First-principles data

We ran DFT (PBEsol) on Ag6MnO4 [P63mc] and found that its magnetic moment per atom is 0.17 μB/atom.
We ran DFT (LDA) on AlBN2 [P3m1] (at 6 GPa) (remark: doubtful: the gap is so narrow that the bands may be crossed or inverted) and found that its computed minimum direct energy gap is 1.238 eV.
We ran DFT (PBE) on Mg3Sb2P4 [P-43m] and found that its DOS within ~0.2 eV of EF is 0.221 states/eV per atom.
We ran r²SCAN+D3(BJ) on Mg2Zn2S3Se [Pm] and found that its computed band-gap energy is 2.51 eV.